Computed values

[HSE06 hybrid DFT] Hf2TiCrC4 in C2/m: calculated E_gap = 0.0 eV